compound & case & functional & remark & initial-state N 1s binding-energy shift from the perfect crystal (one atom 2.6 Å from the defect's centre) [eV] & initial-state N 1s binding-energy shift from the perfect crystal (one atom 2.9 Å from the defect's centre) [eV] & initial-state N 1s binding-energy shift from the perfect crystal (one atom 3.0 Å from the defect's centre, the lower in value of 2 sorts there) [eV] & initial-state N 1s binding-energy shift from the perfect crystal (one atom 3.0 Å from the defect's centre, the higher in value of 2 sorts there) [eV] & initial-state N 1s binding-energy shift from the perfect crystal (one atom 3.1 Å from the defect's centre) [eV] & initial-state N 1s binding-energy shift from the perfect crystal (one atom 3.5 Å from the defect's centre) [eV] \\
\hline
GaN (gallium(III) nitride) & defect pair of cadmium on the gallium site and fluorine on the nitrogen site, charge -1 & r²SCAN & such values missed their lab check & -1.07 & -0.33 & -0.87 & -0.48 & -0.91 & -0.42 \\